{"formula": "reaction Ni(tmeda)Cl2* → Ni(CH3N(CH3)CH2CHN(CH3)CH3)Cl2* + H* on Al/Ni-terminated NiAl(110) precovered with 3.0 CH3CH(CH2)CH3 per nm²", "case": "1.64 nm² cell, tmeda: tetramethylethylenediamine", "xc": "harmonic transition-state theory on rev-vdW-DF2", "remark": "this method missed its lab check on clean surfaces' barriers; the layer rearranges into a higher form than its reference, and a lower one may exist; may be too fast, as any rise to the separated fragments isn't counted", "log10(k_f/s⁻¹) at 200 °C": -12.2, "log10(k_f/s⁻¹) at 300 °C": -7.9, "log10(k_f/s⁻¹) at 400 °C": -4.9, "common logarithm of the reaction probability per surface collision from the gas phase at 300 °C, layer blocking not included": -14.3}